r2SCAN+rVV10 gives rhombohedral K2Na2BaSb2 (R-3m, No. 166) a theoretical band gap of 1.29 eV. HSE06 predicts that trigonal KGeAs (P3m1, No. 156) has a theoretical band gap of 0.79 eV.